Calculated properties

Ba3O4Zn (R-3c) | r²SCAN+rVV10 | lattice thermal conductivity along the most conductive direction at 300 K (BTE, r2SCAN) 2.25 W/mK
ordered Mg0.75Zn0.25S (Pmn21), temperature: 300 | DFT (r2SCAN) | lattice thermal conductivity along the most conductive direction at 300 K (BTE, r2SCAN) 14.48 W/mK | directionally averaged lattice thermal conductivity κ_l at 300 K for a monoisotopic composition (Peierls–Boltzmann equation, r2SCAN) 14.51 W/mK | four-phonon scattering rate of heat-carrying phonons normalized to their total rate at 300 K (Boltzmann equation, r2SCAN functional) 9.3 % | phonon mean free path at 50% cumulative lattice thermal conductivity at 300 K (BTE, r2SCAN) 96.5 nm | lattice thermal conductivity κ_a at 300 K from r2SCAN BTE calculations 14.29 W/mK | component of the lattice thermal conductivity tensor along b at 300 K (DFT-r2SCAN, BTE) 12.79 W/mK
Mg2AsN3 (Cmc21), temperature: 300, grain: 40 | DFT (r2SCAN) | lattice thermal conductivity along the most conductive direction at 300 K (BTE, r2SCAN) 49.04 W/mK | directionally averaged lattice thermal conductivity κ_l at 300 K for a monoisotopic composition (Peierls–Boltzmann equation, r2SCAN) 44.46 W/mK | four-phonon scattering rate of heat-carrying phonons normalized to their total rate at 300 K (Boltzmann equation, r2SCAN functional) 2.3 % | phonon mean free path at 50% cumulative lattice thermal conductivity at 300 K (BTE, r2SCAN) 136.8 nm | lattice thermal conductivity κ_a at 300 K from r2SCAN BTE calculations 39.52 W/mK | component of the lattice thermal conductivity tensor along b at 300 K (DFT-r2SCAN, BTE) 41.17 W/mK
Lu2O7Si2 (C2/m) | DFT (r2SCAN) | lattice thermal conductivity along the most conductive direction at 300 K (BTE, r2SCAN) 11.28 W/mK | r2SCAN gain in phonon thermal conductivity at 300 K with all elements monoisotopic 0.14 %
columbite O2Ti | DFT (r2SCAN) | lattice thermal conductivity along the most conductive direction at 300 K (BTE, r2SCAN) 9.09 W/mK
Cu2InAlS4 (I-42m), temperature: 300 | DFT (r2SCAN) | lattice thermal conductivity along the most conductive direction at 300 K (BTE, r2SCAN) 7.20 W/mK | directionally averaged lattice thermal conductivity κ_l at 300 K for a monoisotopic composition (Peierls–Boltzmann equation, r2SCAN) 6.86 W/mK | four-phonon scattering rate of heat-carrying phonons normalized to their total rate at 300 K (Boltzmann equation, r2SCAN functional) 15.3 % | phonon mean free path at 50% cumulative lattice thermal conductivity at 300 K (BTE, r2SCAN) 216.4 nm | lattice thermal conductivity κ_a at 300 K from r2SCAN BTE calculations 7.20 W/mK | component of the lattice thermal conductivity tensor along b at 300 K (DFT-r2SCAN, BTE) 7.20 W/mK
Li3O4Sb (P2/c) | DFT (r2SCAN) | lattice thermal conductivity along the most conductive direction at 300 K (BTE, r2SCAN) 5.31 W/mK
Zn2Sn2AsP3 (C2) | DFT (r2SCAN) | lattice thermal conductivity along the most conductive direction at 300 K (BTE, r2SCAN) 27.05 W/mK
LaZnGeH (P3m1) | r²SCAN+rVV10 | lattice thermal conductivity along the most conductive direction at 300 K (BTE, r2SCAN) 10.93 W/mK
Ba3SbBO3 (P63/mmc) | r²SCAN+rVV10 | lattice thermal conductivity along the most conductive direction at 300 K (BTE, r2SCAN) 2.17 W/mK
MnPdCr4S8 (F-43m), temperature: 300 | DFT (r2SCAN) (remark: without scattering by electrons or spins; metallic, and in good metals electrons carry most of the heat; the lattice part leaves out scattering by electrons, so may be too high) | lattice thermal conductivity along the most conductive direction at 300 K (BTE, r2SCAN) 3.34 W/mK | directionally averaged lattice thermal conductivity κ_l at 300 K for a monoisotopic composition (Peierls–Boltzmann equation, r2SCAN) 3.36 W/mK | lattice thermal conductivity κ_a at 300 K from r2SCAN BTE calculations 3.34 W/mK | component of the lattice thermal conductivity tensor along b at 300 K (DFT-r2SCAN, BTE) 3.34 W/mK | lattice contribution to the c-axis thermal conductivity at 300 K from Boltzmann transport theory at the r2SCAN level 3.34 W/mK
MoO6Sc2 (P42/mnm) | DFT (r2SCAN) | lattice thermal conductivity along the most conductive direction at 300 K (BTE, r2SCAN) 7.26 W/mK